compound & system & functional & remark & result \\
\hline
bare monoclinic ZrO2(-111) & ordered monolayer of the amine C18H39N (R-NH2 → RNH2*, R = octadecyl), 2.25 molecules per nm², 1 per cell & rev-vdW-DF2 & this kind of calculation missed its lab check; such tilts were far too large & tail-group tilt (from surface normal) 67 degrees \\
layer of adsorbed CO on Si/Ti-terminated C54-phase TiSi$_2$(131) (lattice parameters a < b < c) & 1.11 nm² cell & RPBE//rev-vdW-DF2 & not checked against measurements & mean adsorption energy (per adsorbate, negative for favorable adsorption) at a surface density of 12.7 nm⁻² -0.40 eV \\
vacancy of S beside a vacancy of S in the same plane in free-standing monolayer WSSe (Janus 2H) & - & dielectric-dependent range-separated hybrid r2SCAN & - & most stable charge state for E$_F$ at midgap 0.00 e; stable charge state, max. 1 e; most negative stable charge state -1 e \\
Σ51 (117)[1-10] symmetric tilt grain boundary in fcc Ag & - & r2SCAN meta-GGA & this method missed its lab check & excess energy of the grain boundary per unit area 0.443 J m⁻²; excess volume divided by interface area, δV 0.30 Å \\